First-principles data

According to GGA-PBEsol, the band of the symmetric In-C stretch of CH3 bonded to In (one mode per cell) at the reacting site after the step Hf-O-H* + InMe3 → Hf-O-InMe2* + CH4 (earlier: HfCl4 binds at O-H and loses Cl as HCl, then H2O replaces the grafted group's Cl with OH, releasing HCl (three times)) on hydroxylated (101) face of α-cristobalite SiO₂ with 4.9 OH nm⁻² present as single silanols (computational cell 1.6 nm² in area) (remark: not checked against measurements; noisy force constants; the product may have lower forms; rough, from few k-points) has an IR intensity per cell summed over both in-plane directions of 18 km/mol.